We ran rVV10 on a 2D sheet of orthorhombic TiS$_3$ in Cmcm, orthorhombic (3L) and found that its electron affinity χ is 5.2 eV. When a 2D sheet of monoclinic Zr$_2$TiS$_4$Se$_2$ in Cm, monoclinic (1L) is calculated with rVV10, the energy of cleavage is 0.4 J/m2. When a (010)-oriented monoclinic HfZr$_3$S$_6$ surface in C2/m, monoclinic (16.0 Å thick film) is calculated with r2SCAN, the work function Φ is 4.0 eV. We ran SCAN+rVV10 on a neutral gallium-on-indium antisite (site 6 of 7) in triclinic In$_7$GaSe$_6$S$_2$ in P1, triclinic (32 atoms per supercell) and found that its calculated largest spacing between adjacent energy levels near the Fermi level is 0.714 eV and its calculated E$_{LUMO}$ − E$_{HOMO}$ is 0.714 eV. We ran HSE06 on a (101)-oriented tetragonal SrCu$_4$Sn$_2$ surface in I4/mcm, tetragonal (14.0 Å thick film) and found that its average DOS within approximately ±0.2 eV of the Fermi level is 0.284 states/eV per atom. When triclinic Ge$_2$Si$_{13}$As in P1, triclinic (middle pair) is calculated with vdW-DF2, the calculated largest spacing between adjacent energy levels near the Fermi level is 0.543 eV and the calculated E$_{LUMO}$ − E$_{HOMO}$ is 0.000 eV. When a (100)-oriented monoclinic Pd$_5$Au surface in C2/m, monoclinic (4.5 Å thick film) is calculated with MACE-MPA-0 (machine-learned potential), the surface energy σ is 1.2 J/m2. We ran r2SCAN+rVV10 on a (10$\bar{1}$0)-oriented hexagonal Y$_3$CuGa$_2$Al$_3$ surface in P$\bar{6}$2m, hexagonal (6.0 Å thick film) and found that its work function Φ is 3.4 eV.